DFT results

crystal	symmetry	case	functional	remark	result
Al3PSb2	Imm2	(100) surface, 8.4 Å film	PBEsol	-	average nearest-neighbor distance ⟨dNN⟩ 2.453 Å; separation of the film's two opposite outermost atomic planes 7.033 Å; minimum atomic pair distance r_min 2.325 Å
ordered BiSbSe1.5Te1.5	Pm	nanosheet, 1 ML	PBE+D3(BJ)	-	average nearest-neighbor distance ⟨dNN⟩ 2.929 Å; thickness between the outermost atoms 7.404 Å; lattice parameter along the a axis 4.170 Å; cell length b 7.232 Å
WAsBr	P6_3mc	nanosheet, 3L	r2SCAN+D3(BJ)	-	average nearest-neighbor distance ⟨dNN⟩ 2.572 Å; thickness between the outermost atoms 17.13 Å; average layer-to-layer distance 6.805 Å
ZrO2	Pca21	(100) surface, 10.5 Å film	PBEsol	doubtful: a label or description may not fit the structure that was computed	average nearest-neighbor distance ⟨dNN⟩ 2.027 Å; separation of the film's two opposite outermost atomic planes 9.780 Å; minimum atomic pair distance r_min 2.017 Å
TaNbC2	R-3m	(11-20) surface, 7.9 Å film	PBEsol	-	average nearest-neighbor distance ⟨dNN⟩ 2.141 Å; separation of the film's two opposite outermost atomic planes 6.298 Å; minimum atomic pair distance r_min 2.072 Å
ordered W0.5Mo0.5	Cmmm	(010) face, 11.1 Å thick film	PBEsol	-	average nearest-neighbor distance ⟨dNN⟩ 2.663 Å; separation of the film's two opposite outermost atomic planes 8.732 Å; minimum atomic pair distance r_min 2.646 Å
ScVSi2	Pmn2_1	(100) face, 5.4 Å thick film	PBE	-	average nearest-neighbor distance ⟨dNN⟩ 2.493 Å; separation of the film's two opposite outermost atomic planes 4.029 Å; minimum atomic pair distance r_min 2.383 Å
Ti2Cu	I4/mmm	(001) face, 5.3 Å thick film	r2SCAN	-	average nearest-neighbor distance ⟨dNN⟩ 2.635 Å; separation of the film's two opposite outermost atomic planes 3.265 Å; minimum atomic pair distance r_min 2.635 Å
AlGaMgO4	R3m	(11-20) face, 7.9 Å thick film	PBE	-	average nearest-neighbor distance ⟨dNN⟩ 1.907 Å; separation of the film's two opposite outermost atomic planes 7.022 Å; minimum atomic pair distance r_min 1.825 Å
anatase hafnia	-	(110) face, 5.7 Å thick film	PBE	-	average nearest-neighbor distance ⟨dNN⟩ 1.973 Å; separation of the film's two opposite outermost atomic planes 4.632 Å; minimum atomic pair distance r_min 1.954 Å
ordered Mg0.4Zn0.6S	R3m	(11-20) face, 5.8 Å thick film	PBEsol	-	average nearest-neighbor distance ⟨dNN⟩ 2.304 Å; separation of the film's two opposite outermost atomic planes 4.259 Å; minimum atomic pair distance r_min 2.237 Å
nickel monoaluminide (NiAl)	Pmmn	(001) face, 15.3 Å thick film	PBE	-	average nearest-neighbor distance ⟨dNN⟩ 2.455 Å; separation of the film's two opposite outermost atomic planes 13.56 Å; minimum atomic pair distance r_min 2.440 Å
ordered RuP0.5As0.5	Pmn2_1	(100) face, 8.0 Å thick film	PBEsol	-	average nearest-neighbor distance ⟨dNN⟩ 2.330 Å; separation of the film's two opposite outermost atomic planes 6.813 Å; minimum atomic pair distance r_min 2.217 Å
BaZrS3	P3m1	(11-20) surface, 4.5 Å film	PBEsol	-	average nearest-neighbor distance ⟨dNN⟩ 2.492 Å; separation of the film's two opposite outermost atomic planes 4.744 Å; minimum atomic pair distance r_min 2.305 Å
MoSeTe	P6_3mc	nanosheet, 2L	rev-vdW-DF2	-	average nearest-neighbor distance ⟨dNN⟩ 2.610 Å; thickness between the outermost atoms 10.27 Å; average layer-to-layer distance 6.771 Å
rhombohedral Bi2Se3	R-3m	sheet, 1 layer	r2SCAN+D3(BJ)	-	average nearest-neighbor distance ⟨dNN⟩ 2.894 Å; thickness between the outermost atoms 7.002 Å; lattice parameter along the a axis 4.131 Å
graphite (C)	P63/mmc	sheet, 3 layers	rev-vdW-DF2	-	average nearest-neighbor distance ⟨dNN⟩ 1.423 Å; thickness between the outermost atoms 6.685 Å; average layer-to-layer distance 3.342 Å
GaAlSb2	R3m	(11-20) surface, 8.6 Å film	LDA	-	average nearest-neighbor distance ⟨dNN⟩ 2.626 Å; separation of the film's two opposite outermost atomic planes 7.133 Å; minimum atomic pair distance r_min 2.604 Å
Ga2AlP2As	P3m1	(11-20) face, 5.9 Å thick film	r2SCAN	-	average nearest-neighbor distance ⟨dNN⟩ 2.354 Å; separation of the film's two opposite outermost atomic planes 4.509 Å; minimum atomic pair distance r_min 2.314 Å
Co2Pd	P-3m1	(11-20) surface, 3.8 Å film	LDA	-	average nearest-neighbor distance ⟨dNN⟩ 2.349 Å; separation of the film's two opposite outermost atomic planes 2.692 Å; minimum atomic pair distance r_min 2.197 Å
MgBeO2	P3m1	(11-20) surface, 7.5 Å film	PBEsol	-	average nearest-neighbor distance ⟨dNN⟩ 1.675 Å; separation of the film's two opposite outermost atomic planes 6.289 Å; minimum atomic pair distance r_min 1.538 Å
B11 TiAg	P4/nmm	(110) surface, 6.1 Å film	PBEsol	-	average nearest-neighbor distance ⟨dNN⟩ 2.768 Å; separation of the film's two opposite outermost atomic planes 4.095 Å; minimum atomic pair distance r_min 2.712 Å
Ti3MoN2	Imm2	(010) surface, 8.3 Å film	r2SCAN	-	average nearest-neighbor distance ⟨dNN⟩ 2.021 Å; separation of the film's two opposite outermost atomic planes 6.507 Å; minimum atomic pair distance r_min 1.958 Å
InN	F-43m	(110) surface, 7.1 Å film	PBE	-	average nearest-neighbor distance ⟨dNN⟩ 2.131 Å; separation of the film's two opposite outermost atomic planes 5.463 Å; minimum atomic pair distance r_min 2.089 Å
TiTaGe2	Amm2	(010) face, 9.0 Å thick film	PBEsol	-	average nearest-neighbor distance ⟨dNN⟩ 2.631 Å; separation of the film's two opposite outermost atomic planes 7.291 Å; minimum atomic pair distance r_min 2.582 Å
silver (Ag)	R-3m	(0001) face, 4.9 Å thick film	PBE	-	average nearest-neighbor distance ⟨dNN⟩ 2.913 Å; separation of the film's two opposite outermost atomic planes 2.453 Å; minimum atomic pair distance r_min 2.913 Å
CsNC	Amm2	(010) face, 17.2 Å thick film	r2SCAN	-	average nearest-neighbor distance ⟨dNN⟩ 1.869 Å; separation of the film's two opposite outermost atomic planes 14.70 Å; minimum atomic pair distance r_min 1.170 Å
layered hexagonal aluminum nitride	-	(0001) face, 14.6 Å thick film	PBE	-	average nearest-neighbor distance ⟨dNN⟩ 1.915 Å; separation of the film's two opposite outermost atomic planes 12.67 Å; minimum atomic pair distance r_min 1.914 Å
CoCu2	I4/mmm	(001) surface, 16.5 Å film	PBEsol	-	average nearest-neighbor distance ⟨dNN⟩ 2.459 Å; separation of the film's two opposite outermost atomic planes 14.63 Å; minimum atomic pair distance r_min 2.459 Å
D022 NbPd3	-	(100) face, 5.9 Å thick film	PBE	-	average nearest-neighbor distance ⟨dNN⟩ 2.712 Å; separation of the film's two opposite outermost atomic planes 3.969 Å; minimum atomic pair distance r_min 2.674 Å
Zr2Ni2In	P4/mbm	(100) face, 10.7 Å thick film	PBEsol	-	average nearest-neighbor distance ⟨dNN⟩ 2.576 Å; separation of the film's two opposite outermost atomic planes 9.124 Å; minimum atomic pair distance r_min 2.451 Å
ordered NbAs0.5P0.5	Imm2	(010) face, 5.1 Å thick film	PBE	-	average nearest-neighbor distance ⟨dNN⟩ 2.518 Å; separation of the film's two opposite outermost atomic planes 3.420 Å; minimum atomic pair distance r_min 2.460 Å